First-principles data

[DFT (r2SCAN)] a-InGaZnO4, O atom (bonded to 1 In and 2 Ga; 3.78 Å from the defect) at interstitial H (charge -1; as H on metal; nearest metals Zn at 1.7 Å, In at 1.8 Å, Zn at 2.8 Å, In at 2.8 Å and Ga at 2.9 Å) (remark: such values missed their lab check; a learned potential made the glass; usually not the lowest form at this charge): ¹⁷O quadrupole coupling constant (C_Q) = 4.55 MHz, quadrupolar asymmetry parameter η_Q = 0.27